Calculated properties

We ran RPBE//r2SCAN+rVV10 on the reaction O-AlCl2* + H → O-AlCl* + HCl (ligand's removal by a hydrogen atom; following O-H* + AlCl3 → O-AlCl2* + HCl; the grafted Al is bonded to one O and one OH of the surface) on alpha-cristobalite SiO$_{2}$ (101) surface, single silanol coverage 4.9 /nm² (1.63 nm² simulation cell) (remark: not checked against measurements) and found that its adsorption energy before reaction (negative if bound) is 0.08 eV, its reaction energy (from the separated reactants to the separated products) is 0.52 eV, its reaction energy (from the separated reactants to the adsorbed products, before desorption) is 0.48 eV and its desorption energy of the gaseous product is 0.03 eV. When the reaction AsH3(g) + H* → AsH2* + H2(g) (exchange with a surface group; the two bonds swap partners) at a surface Si atom on Si(110) surface covered with adsorbed hydrogen (1.25 nm² simulation cell) is calculated with r2SCAN+rVV10 (remark: not checked against measurements), the adsorption energy before reaction (negative if bound) is -0.15 eV, the reaction energy (from the separated reactants to the separated products) is -0.36 eV, the reaction energy (from the separated reactants to the adsorbed products, before desorption) is -0.39 eV and the desorption energy of the gaseous product is 0.04 eV. We ran r2SCAN+rVV10 on the etch step (*Ge)2(*GeH)SiH + HF(g) → (*Ge)2SiHF + *GeH2 (HF breaking the Si-Ge dimer bond) on Si$_{0.5}$Ge$_{0.5}$(100)-(2×1), with one H on each dimer atom (initial Si site coordination: 1 H at 1.49 Å + 3 Ge at 2.38/2.39/2.44 Å, A$_{cell}$ = 1.22 nm²) (remark: not checked against measurements; one random arrangement of the alloy) and found that its adsorption energy before reaction (negative if bound) is -0.23 eV and its reaction energy (from the separated reactants to the product) is -1.16 eV.